First-principles data

| formula | symmetry | system | functional | remark | isotropic ⁹¹Zr hyperfine coupling a [MHz] |
|---|---|---|---|---|---|
| monoclinic zirconia | - | defect pair of a H interstitial and interstitial O (H_{i}–O_{i}), charge 0, spin 1/2, about C1 symmetry, nucleus: Zr with 8 O at 2.06 to 2.31 Å, 2.2 Å from the atom with the most spin | PBEsol on HSE06 geometries | this charge is never the stable one; the isotropic part is numerically unsure by about 3 MHz; the isotropic part lacks core polarization | 11.3 |
| ordered Hf0.5Zr0.5O2 | Pc | Al substitutional on Zr (AlZr), polar orthorhombic phase, Hf and Zr in alternate (001) planes, charge +1, spin 1, about C1 symmetry, nucleus: Zr with 7 O at 2.00 to 2.51 Å, 2.51 Å from the atom with the most spin | DD-PBE0 on HSE06 geometries | a lower, rearranged state exists; the isotropic part is numerically unsure by about 3 MHz; the isotropic part lacks core polarization | 2.18 |